First-principles data

Formula  Symmetry  System  Method  Volume per atom [Å³ per atom]
Cu3Ga2Al2  P4/mmm  -  r2SCAN  14.0
Li2CdTiO4  I-42m  -  r2SCAN  11.9
K4Nb9O16  Fmm2  -  r2SCAN  13.7
HgZn3Te4  Pm  -  r2SCAN+rVV10  29.6
AlHf8Ge14O44(AsO4)  P1  no spin  r2SCAN  14.0
Ti3CO  P3112  -  r2SCAN  11.6
Dy2Ru2Sn  Immm  -  r2SCAN  21.2
BaLa3Ga4  P21/m  -  r2SCAN+rVV10  29.0
Pt4PbSb3  P63/mmc  -  revTPSS  21.2
TbCu2Tl  Fm-3m  -  PBEsol  17.8
TaNb  P42/mmc  -  r2SCAN  18.5
Ba3Ca5Te8  R-3m  -  r2SCAN+rVV10  36.1